First-principles data

| Compound | Theory | Closest O(ads)–Ir(surf) contact [Å] | Closest C(ads)–Ir(surf) contact [Å] | Internal O-C bond length of the adsorbate [Å] | Maximum C-C bond length within the adsorbate [Å] |
|---|---|---|---|---|---|
| cyclo[CCCH₂CH₂CCH(O)CH₂CH₂]* on Ir(100) | rev-vdW-DF2 | 2.08 | 2.05 | 1.44 | 1.57 |